trigonal RuTeS [P$\bar{3}$m1, trigonal] was studied in r²SCAN+rVV10, where its volume per atom equals 21.4 A^3/atom.
Within r2SCAN, monoclinic RbBe(BF$_4$)F$_2$ [Pm, monoclinic] is found to have a mass per unit volume of 2.40 g/cm³, a signed distance to the hull of all other phases (positive above) of 112 meV/atom and an atomisation energy per atom of 5.00 eV atom⁻¹.
Within r²SCAN+rVV10, the cubic AsTeBr(110) surface [F$\bar{4}$3m, cubic] is found to have an E$_{vac}$ − E$_{VBM}$ of 5.71 eV.
the rhombohedral MgSnN$_2$(10$\bar{1}$4) surface [R$\bar{3}$m, rhombohedral] was studied in r2SCAN, where its surface energy equals 1.13 J/m².
Within r2SCAN, the tetragonal ordered Zr$_{0.25}$Ti$_{0.75}$MnFe(110) surface [P$\bar{4}$m2, tetragonal] is found to have an E$_{vac}$ − E$_F$ of 3.88 eV.
VCoRhSn [F-43m] (double counting: fixed, bands: r2scan, kelvin: 600) was studied in r²SCAN+DMFT at 600 K with a fixed double counting, paramagnetic, where its calculated paramagnetic-phase band gap from dynamical mean-field theory equals 0.0 eV, its max. long-lived local moment m$_z$ (DMFT, PM phase) equals 0.81 μ_B and its largest single-axis instantaneous local moment from dynamical mean-field theory equals 1.89 μ_B.
Within r²SCAN+rVV10, rhombohedral B$_2$O$_2$S [R$\bar{3}$c, rhombohedral] is found to have a magnetization M of 0.00 Bohr magnetons per atom.
the tetragonal TiMnH(001) surface [P4/mmm, tetragonal] was studied in r2SCAN, where its surface energy equals 1.69 J/m².
the cubic Sc$_3$RhO$_6$(110) surface [Ia$\bar{3}$, cubic] was studied in r²SCAN+rVV10, where its surface energy equals 1.80 J/m².
trigonal AgZn$_3$ScSe$_5$ [P3m1, trigonal] was studied in r²SCAN+rVV10, where its mass per unit volume equals 5.40 g/cm³, its signed distance to the hull of all other phases (positive above) equals 22 meV/atom and its atomisation energy per atom equals 3.58 eV atom⁻¹.
triclinic K$_2$ScAlV$_8$Si$_{15}$O$_{46}$ [P1, triclinic] was studied in r²SCAN+U+rVV10, where its ΔH$_f$ equals -2.90 eV atom⁻¹.
Within r2SCAN, monoclinic Mg$_2$ScV$_3$N$_6$ [C2/m, monoclinic] (remark: the magnetic order is undecided) is found to have a magnetization M of 0.00 Bohr magnetons per atom.
Within r²SCAN+rVV10, orthorhombic Y$_2$ZrS$_5$ [Pnma, orthorhombic] is found to have a mass per unit volume of 4.41 g/cm³, a signed distance to the hull of all other phases (positive above) of -28 meV/atom and an atomisation energy per atom of 5.97 eV atom⁻¹.
hexagonal Fe$_2$O$_3$ [P$\bar{6}$m2, hexagonal] was studied in r²SCAN+U, by a search for non-collinear orders, where its net magnetic moment (non-collinear calculation) equals 0.00 μB per formula unit.
Within r2SCAN, the rhombohedral HfTi$_4$Mn$_2$(11$\bar{2}$0) surface [R$\bar{3}$m, rhombohedral] is found to have an E$_{vac}$ − E$_F$ of 4.30 eV.
triclinic SrMoSiO$_6$ [P$\bar{1}$, triclinic] was studied in r2SCAN, where its volume per atom equals 15.0 A^3/atom.
Within r2SCAN, monoclinic Y$_3$Rh$_2$Sb$_3$ [C2/m, monoclinic] is found to have a magnetization M of 0.00 Bohr magnetons per atom.
trigonal AlTiNS$_2$ [P3m1, trigonal] was studied in r²SCAN+rVV10, where its mass per unit volume equals 3.10 g/cm³, its signed distance to the hull of all other phases (positive above) equals 204 meV/atom and its atomisation energy per atom equals 5.30 eV atom⁻¹.
Within AFQMC on cohesion (against r²SCAN), ilmenite NaSbO$_3$ [R$\bar{3}$, rhombohedral] is found to have an auxiliary-field quantum Monte Carlo correction to the cohesive energy of -0.03 eV atom⁻¹.
the rhombohedral Ir$_2$Si$_3$Te$_3$(10$\bar{1}$1) surface [R$\bar{3}$, rhombohedral] was studied in r²SCAN+D4 (remark: may be polar), where its surface energy equals 1.08 J/m².
Within r²SCAN+U, monoclinic YFeSc$_2$O$_6$ [Pc, monoclinic] is found to have a mass per unit volume of 4.85 g/cm³ and a signed distance to the hull of all other phases (positive above) of 54 meV/atom.
monoclinic GaNbO$_2$ [P2$_1$/m, monoclinic] was studied in r2SCAN, where its mass per unit volume equals 5.44 g/cm³, its signed distance to the hull of all other phases (positive above) equals 115 meV/atom, its atomisation energy per atom equals 5.72 eV atom⁻¹ and its density of states at the Fermi energy equals 0.15 per eV per atom.
tetragonal BaInLiP2 [I-4m2, tetragonal] was studied in HSEsol, where its calculated energy band gap equals 1.07 eV.
orthorhombic V$_6$InSn [Amm2, orthorhombic] was studied in r2SCAN, where its calculated energy band gap equals 0.00 eV.
monoclinic AuIrO$_4$ [C2/m, monoclinic] was studied in r2SCAN, where its ΔH$_f$ equals -0.48 eV atom⁻¹.
Y2W2O7 [Imma] was studied in r²SCAN+U, where its mass per unit volume equals 7.96 g/cm³ and its signed distance to the hull of all other phases (positive above) equals 56 meV/atom.
orthorhombic MgNpRuO$_6$ [Pmmn, orthorhombic] was studied in r2SCAN (remark: the magnetic order is undecided), where its magnetization M equals 0.06 Bohr magnetons per atom.
Within r²SCAN+rVV10, Mo2Sb2Te [P-4c2] is found to have a ΔH$_f$ of 0.15 eV atom⁻¹.
Within r²SCAN+rVV10, triclinic Al$_3$NTe$_3$ [P1, triclinic] is found to have a magnetization M of 0.00 Bohr magnetons per atom.
monoclinic MnFeVF$_6$ [C2, monoclinic] was studied in r²SCAN+U, where its largest local moment equals 4.25 μ_B, its J$_s$ equals 0.63 T and its FM stabilisation energy against the most favourable competing order equals -11 meV per magnetic atom.
Within r2SCAN, orthorhombic Ca$_2$GaSnN$_3$ [Pnma, orthorhombic] is found to have a calculated energy band gap of 1.29 eV.
Within r²SCAN+U+rVV10, monoclinic NiRuCl$_6$ [C2, monoclinic] is found to have a magnetization M of 0.00 Bohr magnetons per atom.